Crystal, Symmetry, System, Functional, Typical Cr–Cr nearest-neighbor distance [angstrom], Typical nearest-neighbor distance from Cr to Mo [angstrom], Typical Mo–Mo nearest-neighbor distance [angstrom]
molybdenum, #229, "randomly distributed substitutional Cr on Mo sites, 6.0 per 100 lattice sites, begun with parallel moments", DFT (PBEsol), 3.15, 2.64, 2.67